Simulation summary

Formula	System	Method	Remark	Bonded O–O distance [Å]	d(O–Ga) [Å]	H···A distance as acceptor A in O–H···A [Å]	Vertical offset Δz from the highest non-H atom of the pre-adsorption surface [Å]
α-cristobalite SiO₂(101) surface with 4.9 single silanol groups per nm²	O atom (in C2H6GaO3; bonded to O and Ga; accepting an H bond from O) of the adsorbed product of the step O-GaMe2* + O3 → O-GaMe(OOOMe)* (earlier: GaMe3 binds at O-H and loses Me as CH4), adsorbed at an areal density of 0.61/nm²	r²SCAN+rVV10	the product may have lower forms	1.44	1.85	1.64	1.2